With DFT (r2SCAN), we obtain for LuSF [Pnma] (temperature: 300) a largest principal value of the r2SCAN BTE lattice thermal conductivity tensor at room temperature of 5.15 W/(m K), a directionally averaged lattice thermal conductivity κl at room temperature for a monoisotopic composition (Peierls–Boltzmann equation, r2SCAN) of 4.16 W/(m K), a mean phonon Γ/ω (r2SCAN, 300 K) of 2.4 %, a r2SCAN BTE 4ph share of heat-carrying phonon scattering at room temperature of 4 % and a phonon mean free path at 50% cumulative lattice thermal conductivity at room temperature (BTE, r2SCAN) of 35.7 nm.
With DFT (r2SCAN), we obtain for hexagonal Y2O2S [P-3m1] (temperature: 300) a largest principal value of the r2SCAN BTE lattice thermal conductivity tensor at room temperature of 17.51 W/(m K), a directionally averaged lattice thermal conductivity κl at room temperature for a monoisotopic composition (Peierls–Boltzmann equation, r2SCAN) of 15.91 W/(m K), a r2SCAN BTE 4ph share of heat-carrying phonon scattering at room temperature of 4 % and a phonon mean free path at 50% cumulative lattice thermal conductivity at room temperature (BTE, r2SCAN) of 57.6 nm.